Simulation summary

compound, symmetry, case, functional, remark, result
the gas-phase dissociation WCp → W + Cp, -, -, ωB97M-V//ωB97X-D3(BJ), not checked against measurements; a ground state's spin is unsure; a structure keeps a stray imaginary mode, BDE(0 K) 3.38 eV
melt-quenched amorphous InGaZnO4 (quench rate 3 K/ps), -, "O atom (bonded to 2 Ga and 1 Zn; 2.63 Å from the defect) at interstitial H (charge -1; as a hydroxyl; nearest metals Zn at 2.3 Å, Zn at 2.6 Å, Zn at 2.6 Å, In at 2.7 Å and Zn at 2.9 Å)", HSE06 on r2SCAN geometries, "such values missed their lab check; a learned potential made the glass; metals trap two of the electrons, and in HSE06 such forms are almost never as stable as charge +1; includes a lasting rearrangement of the glass", ¹⁷O NMR quadrupolar coupling parameter C_Q 5.25 MHz
Si dangling bond (backed by two Si and one O) with P in place of the Si near the interface of HfO2/SiO2 on Si(001), -, "depth 0.6 Å in the Si, upper (001) face against SiO2, interface 1", TASK, one site in one model; one charge is only metastable; the same calculation in HSE06 missed its lab check, Fermi energy relative to the Si VBM at which charge states +1 and 0 are equally stable -0.33 eV
gas-phase dissociation Ge(O)Me⁻ → GeO⁻ + CH3, -, -, ωB97M-V//ωB97X-D3(BJ), not checked against measurements, dissociation energy D_0 2.40 eV
amorphous Hf2Si2O5N2, -, "reaction Hf-O + HF → Hf-F + H-O of one molecule with one Hf-O bond, at one 1.96 Å bond picked for a low product, with the attacked Hf bonded to 6 O, and the leaving O to 2 Hf at an angle of 147° to the bond", PBE0-D3(BJ) on r2SCAN+rVV10 geometries, a learned potential made the glass; the molecule splits at another bond first; the attacked bond doesn't fully break, computed Γ-point electronic gap of the cell in the reaction's final state 4.99 eV
amorphous Si3N4 with 4.3 NH2 and 4.3 NH per 100 Å² of surface, -, "H2 adsorbed on a full inhibitor layer of acetylacetone (enol) (bound by Hacac + NH2* → C5H7O2* + NH3; 3.4 per nm²), A = 1.16 nm² per cell", r2SCAN+rVV10, one patch of a glass that a learned potential made; the slab has a lower form, minimum interatomic distance between H of the adsorbed molecule and O of the substrate surface 2.57 Å; Bader net charge of the adsorbate 0.00 e
indium phosphide (InP), F-43m, "tensile axis ∥ [100], all other σ_ij = 0", DFT-r2SCAN, -, volume strain ε_V in tension at ε = 15% 5.5 %; volume strain ε_V in tension at ε = 17.5% 6.7 %; volume strain ε_V in tension at ε = 20% 8.1 %; volume strain ε_V in tension at ε = 22.5% 9.5 %; volume strain ε_V in tension at ε = 25% 11.0 %; volume strain ε_V in tension at ε = 27.5% 12.4 %
Mg substituting for Ni at the Σ5 (310)[001] symmetric tilt grain boundary in CsCl-type NiAl, -, one solute atom per 0.78 nm², DFT-PBEsol, not checked against measurements, "Rice-Wang ΔW_sep per solute, most favorable free-surface site on either side of the fracture (< 0 embrittling) -1.76 eV"
addition reaction MoOF4 + H2 → MoH(OH)F4 in the gas phase, -, -, ωB97X-D3(BJ), -, Hirshfeld atomic charge on molybdenum in reactant 1 1.13 e; length of the H-H bond of the second reactant that undergoes reaction 0.76 Å; Mayer bond order (MBO) of the second reactant's reacting H–H bond 1.00
a regular O atom near the interface of amorphous Al2O3 on amorphous InGaZn4O7, -, "6.4 Å into the amorphous InGaZn4O7 from interface 1, total charge +1, reaction: O-H → H on another O, sought towards the channel's middle", HISS, one path at one site in one model; the products have a lower arrangement; not checked against measurements, reverse activation energy 0.38 eV; energy of reaction (final minus initial state) 0.22 eV
amorphous Al2O3 with 7.2 OH per nm², -, "band of the O-H stretch of OH bonded to two Al (the highest in wavenumber of 3 such; one mode per cell), 1.1 nm² cell", DFT-PBEsol, "one small patch, and a learned potential made the glass", average interatomic distance in the bonds that stretch 0.967 Å
reaction of Al(N(CH3)2)3* with TiCl4* to form Al(N(CH3)2)3Cl* and TiCl3* on Al-terminated Al3Ti(110), -, -, harmonic transition-state theory on optB88-vdW//rev-vdW-DF2, the same calculation in rev-vdW-DF2 missed its lab check on barriers, "log10 of the forward rate coefficient in s⁻¹ per surface site at 200 °C, for unit coverages of the reactants 0.9; log10 of the forward rate coefficient in s⁻¹ per surface site at 300 °C, for unit coverages of the reactants 3.1; log10 of the forward rate coefficient in s⁻¹ per surface site at 400 °C, for unit coverages of the reactants 4.7; log10(k_rev/s⁻¹) at 300 °C, per site at unit coverages 7.8"
monoclinic hafnium oxide, -, "hafnium vacancy defect, -1 charge state, S = 1/2, symmetry close to C1", PBEsol on HSE06 geometries, the state is in doubt, summed spin population Σρ(Hf) 0.00 electrons; summed spin population Σρ(O) 1.00 electrons
Al3Ni, Pnma, "aluminum vacancy defect, Wyckoff position 4c (Al)", r2SCAN + defect scattering theory, not checked against measurements, "Δρ_0,avg/c in the dilute limit 26.9 μΩ cm per at.%; dρ_0,a/dc (c → 0) 28.1 μΩ cm per at.%; Δρ_0,b/c in the dilute limit 22.8 μΩ cm per at.%; c-axis residual resistivity per atomic percent in the dilute limit 29.7 μΩ cm per at.%"
CuAl, C2/m, "0.2 at.% excess Al, cell with β = 125°", PBEsol + dilute-defect thermodynamics, the same calculation in r2SCAN missed its lab check on diffusion in compounds, "Q_eff (Al vacancy, ∥ c, 300 °C), formation plus migration 2.21 eV; Q_eff (Cu vacancy, ∥ c, 300 °C), formation plus migration 1.43 eV; c-axis effective activation energy for diffusion mediated by Al interstitials at 300 °C, E_f + E_m 1.77 eV; c-axis effective activation energy for diffusion mediated by Cu interstitials at 300 °C, E_f + E_m 2.39 eV"
dissociation of adsorbed cyclo[CCHCH2CHCHCHCH2CH] into cyclo[CCCH2CHCHCHCH2CH]* and H* on Rh(111), -, -, harmonic transition-state theory on RPBE//rev-vdW-DF2, -, "log10 k_f(200 °C) in s⁻¹ 8.9; log10 k_f(300 °C) in s⁻¹ 9.6; log10 k_f(400 °C) in s⁻¹ 10.1; log10(k_rev/s⁻¹) at 300 °C, per site at unit coverages 7.9"